Calculated properties

Formula & Symmetry & Case & Theory & Remark & E$_f$ [eV] \\
\hline
InGa$_4$AlSb$_6$ & #3 & neutral vacancy on the gallium sublattice (VGa) (site 1 of 2), 24-atom supercell, referenced to the pure elements & HSE06 & doubtful: it includes the strain energy of another functional's geometry & 2.99 \\
ordered Mg$_{0.5}$Cd$_{0.5}$S & #156 & neutral vacancy on the magnesium sublattice (VMg) (site 1 of 3), 48-atom supercell, referenced to the pure elements & HSE06 & doubtful: it includes the strain energy of another functional's geometry & 6.35 \\
Nb$_4$Ru$_5$Ir & #2 & neutral vacancy on the niobium sublattice (VNb) (12-fold site), 30-atom supercell, referenced to the pure elements & HSE06 & doubtful: it includes the strain energy of another functional's geometry & 3.90 \\
CaNi$_2$In$_2$ & #139 & neutral calcium-on-indium antisite (CaIn), 25-atom supercell, referenced to the pure elements & r²SCAN & - & 0.61 \\
ordered Ge$_{0.4}$Si$_{0.6}$C & #44 & neutral vacancy on the silicon sublattice (VSi) (site 1 of 3), 50-atom supercell, referenced to the pure elements & PBEsol & - & 6.47 \\
MoNiCu & P-6m2 & neutral Mo-on-Ni antisite, 36-atom cell, from the pure elements & LDA & doubtful: it includes the strain energy of another functional's geometry & 1.58 \\
In3Al3As4Sb2 & C222 & neutral In vacancy (next to 2 As and 2 Sb), 24-atom cell, from the pure elements & HSE06 & doubtful: it includes the strain energy of another functional's geometry & 3.71 \\
Au$_3$In$_4$ & #12 & neutral interstitial boron (B$_{\mathrm{i}}$), Au-rich case, periodic cell with 28 atoms & r2SCAN+SOC & doubtful: it includes the strain energy of another functional's geometry & 2.74 \\
Cu$_2$Ni$_3$Ge$_2$ & #166 & neutral vacancy on the copper sublattice (VCu), 28-atom supercell, referenced to the pure elements & HSE06 & doubtful: it includes the strain energy of another functional's geometry & 0.89 \\
Ir$_4$Rh & #166 & neutral vacancy on the iridium sublattice (VIr) (next to 9 Ir and 3 Rh), Rh-rich case, periodic cell with 35 atoms & SevenNet-0 (machine-learned potential) & - & 1.45 \\
TiMnIr$_2$Co$_2$Al$_2$ & #115 & neutral cobalt-on-titanium antisite (CoTi), 32-atom supercell, referenced to the pure elements & PBEsol & - & 2.52 \\
Ba$_4$Pd$_3$ & #220 & neutral vacancy on the palladium sublattice (VPd), Ba-rich case, periodic cell with 28 atoms & BEEF-vdW & doubtful: it includes the strain energy of another functional's geometry & 0.00 \\
CsLaCdTe3 & Cmcm & neutral Te vacancy (5-fold site), 36-atom cell, from the pure elements & HSE06 & doubtful: it includes the strain energy of another functional's geometry & 2.50 \\
Hf$_2$GeSb & #194 & neutral vacancy on the germanium sublattice (VGe), 32-atom supercell, referenced to the pure elements & r²SCAN & - & 3.68 \\
ordered W$_{0.625}$Mo$_{0.375}$ & #123 & neutral vacancy on the molybdenum sublattice (VMo) (site 2 of 2), Mo-rich case, periodic cell with 32 atoms & r²SCAN & - & 3.86 \\
TiNb2Ge2 & P4/mbm & neutral Ti vacancy, 30-atom cell, from the pure elements & r2SCAN+rVV10 & doubtful: it includes the strain energy of another functional's geometry & 3.13 \\
Na$_2$Pd$_3$O$_4$ & #71 & neutral vacancy on the oxygen sublattice (VO), 36-atom supercell, referenced to the pure elements & r²SCAN & - & 3.08 \\
Ca$_2$Ag$_5$Zn$_5$ & #47 & neutral calcium-on-silver antisite (CaAg) (next to 5 Ag, 3 Ca and 4 Zn), 24-atom supercell, referenced to the pure elements & PBEsol & - & 0.85 \\
Ti6Ge2Si & P31m & neutral Ti-on-Ge antisite, 54-atom cell, from the pure elements & MS-B86bl & doubtful: it includes the strain energy of another functional's geometry & 3.30 \\
Ir$_2$CuZn$_5$ & #139 & neutral copper-on-zinc antisite (CuZn) (next to 4 Ir and 8 Zn), 32-atom supercell, referenced to the pure elements & r²SCAN & - & -0.02 \\
Cs2CdS2 & Ibam & neutral S interstitial, 50-atom cell, from the pure elements & HSE06 & doubtful: it includes the strain energy of another functional's geometry & 0.24 \\
Pt$_2$NiCuAl$_2$ & #160 & neutral vacancy on the copper sublattice (VCu), 24-atom supercell, referenced to the pure elements & PET-OMat-S (machine-learned potential) & - & 0.92 \\
V$_{15}$Co & #65 & neutral vacancy on the vanadium sublattice (v$_{\mathrm{V}}$) (site 2 of 7), Co-rich case, periodic cell with 32 atoms & PBEsol & - & 2.90 \\
ordered CdSe$_{0.5}$Te$_{0.5}$ & #25 & neutral vacancy on the cadmium sublattice (VCd) (site 1 of 6), 24-atom supercell, referenced to the pure elements & LDA & - & 3.16 \\
Cs2NaScH6 & Fm-3m & neutral Na-on-Sc antisite, 40-atom cell, from the pure elements & HSE06 & - & 6.79 \\
In$_7$P$_4$Sb$_3$ & #1 & neutral antimony-on-phosphorus antisite (SbP) (site 4 of 4), 28-atom supercell, referenced to the pure elements & r2SCAN+SOC & doubtful: it includes the strain energy of another functional's geometry & 0.34 \\
Sr$_2$Cu & #12 & neutral vacancy on the copper sublattice (VCu), Cu-rich case, periodic cell with 36 atoms & r²SCAN & - & 0.50 \\
Hf$_3$Co$_2$Ga$_4$ & #143 & neutral vacancy on the cobalt sublattice (VCo) (next to 6 Ga and 3 Hf), 27-atom supercell, referenced to the pure elements & PET-OMat-S (machine-learned potential) & - & 1.41 \\
As$_2$SSe$_2$ & #166 & neutral arsenic-on-sulfur antisite (AsS), 35-atom supercell, referenced to the pure elements & HSE06+D3(BJ) & doubtful: it includes the strain energy of another functional's geometry & 1.00 \\
NbMo$_2$Se$_4$Te$_2$ & - & neutral tellurium-on-selenium antisite (TeSe) (next to 2 Mo and 1 Nb) in a sheet, 27-atom supercell, referenced to the pure elements & PET-OMAD-S (machine-learned potential) & - & 0.71 \\
BaCa$_6$Mg$_2$ & #123 & neutral vacancy on the magnesium sublattice (VMg), 36-atom supercell, referenced to the pure elements & optPBE-vdW & doubtful: it includes the strain energy of another functional's geometry & 0.42 \\
disilicon carbide (Si$_2$C) & #119 & neutral vacancy on the silicon sublattice (VSi) (next to 2 C), Si-rich case, periodic cell with 54 atoms & r2SCAN+rVV10 & doubtful & -0.16 \\